DFT results

crystal & symmetry & functional & result \\
\hline
Pt4Ge3 & C2/m & LAK & mean density of states in a window of roughly ±0.2 eV centred on E$_{F}$ 0.375 states/eV per atom \\
MgAg$_{2}$ & Immm & LDA & mean density of states in a window of roughly ±0.2 eV centred on E$_{F}$ 0.294 states/eV per atom; avg. Fermi velocity v$_{F}$ 12.32 10⁵ m/s \\